Calculated properties

When the HfSiO4(110)/PbClF(001) interface is calculated with r2SCAN+rVV10, the work per unit area to separate the interface into two free surfaces is 0.22 J m-2, the d_min (film–substrate) is 3.01 Å and the interface dipole potential is 0.01 eV. We ran r2SCAN+rVV10 with HSE06 band edges on an YRh2(100) contact to Cu3VS4(100) (remark: this method failed a lab check: a barrier's change between two metals on one substrate) and found that its Schottky barrier to the conduction band is 0.80 eV and its Schottky barrier to the valence band is 1.20 eV. We ran dielectric-dependent PBE0 on the a-Ge0.9Al0.1O1.95/GaN interface (remark: a learned potential made the glass) and found that its computed band gap of the dielectric is 6.754 eV. When the ZnP2(001)/Gd2Ti2O7(100) interface is calculated with r2SCAN+rVV10, the work per unit area to separate the interface into two free surfaces is 0.76 J m-2, the d_min (film–substrate) is 1.93 Å and the interface dipole potential is 0.37 eV. When the a-Si0.9Nd0.1O1.95/GaN interface is calculated with DFT-r2SCAN (remark: a learned potential made the glass), the density of the insulating layer is 2.699 g/cm3 and the relative permittivity of the insulating film at optical frequencies is 2.306. We ran r2SCAN with hybrid band edges on the a-Ta0.9Sr0.1O2.35/GaN interface (remark: a learned potential made the glass) and found that its hole injection barrier is 1.148 eV. We ran r2SCAN+rVV10 with HSE06 band edges on PbZrO3(001)/tetragonal BaTiO3(100) and found that its valence band offset of the film with respect to the substrate is 0.77 eV and its conduction band offset of the film with respect to the substrate is 1.02 eV. We ran r2SCAN+rVV10 with HSE06 band edges on 4H SiC(10-10)/CsAgO(100) and found that its valence band offset of the film with respect to the substrate is 0.17 eV and its conduction band offset of the film with respect to the substrate is 0.58 eV. When bilayer AgIO3 is calculated with r2SCAN+rVV10, the energy per unit area required to separate the layers is 0.708 J m-2, the interlayer shear stiffness is 45.8 GPa/nm and the interlayer gap d_gap (nucleus to nucleus) is 2.491 Å. When the Sn-terminated CaSnO3(010)–Cu(111) interface is calculated with r2SCAN+rVV10, the metal–substrate distance is 1.71 Å. When cubic GeTe(100)/MoO3(100) is calculated with r2SCAN+rVV10 with HSE06 band edges, the valence band offset of the film with respect to the substrate is 3.20 eV and the conduction band offset of the film with respect to the substrate is 0.27 eV. We ran DFT-HSE06 on interfacial Se occupying Ge or Si lattice sites in the SiO2/Si0.75Ge0.25(001) heterostructure (1.66 × 10¹⁴ atoms per square centimeter) (remark: another sort of site lies lower; energies inside the oxide are probably several eV too high; a lone dopant may differ; an idealized interface; this method failed its lab check) and found that its energy for Ge-site substitution in the Si0.75Ge0.25 interior with respect to the main interfacial site is 0.82 eV, its energy of the impurity replacing Ge in the third atomic layer of Si0.75Ge0.25 with respect to the main interface site is 0.00 eV, its energy at the Si site in the second atomic layer of Si0.75Ge0.25 relative to the main interface site is 0.07 eV, its energy difference between the O-substitutional interface site and the main interface site (former minus latter) is -1.26 eV and its energy for Si-site substitution in the SiO2 interior with respect to the main interfacial site is 7.63 eV.